DFT results

amorphous InGaZnO4 (cooled at 270 K/ps), Zn atom (bonded to 4 O; 3.37 Å from the defect) at interstitial H (charge +1; as a hydroxyl; nearest metals Zn at 2.4 Å, Zn at 2.6 Å, In at 2.7 Å, Ga at 3.0 Å and In at 3.0 Å); DFT (r2SCAN) (remark: not checked against measurements; a learned potential made the glass; includes a lasting rearrangement of the glass; without the cell's charged background, about 0.2 eV higher per unit of positive charge; with the core hole its sign may differ); initial-state chemical shift of the Zn 1s binding energy from its mean in the defect-free film: 0.07 eV; initial-state chemical shift of the Zn 1s XPS binding energy from the same atom's defect-free value: 0.12 eV